{"formula": "Li4AsCl", "sg": "I41/a, No. 88", "xc": "HSE06", "computed least direct gap [eV]": 2.97}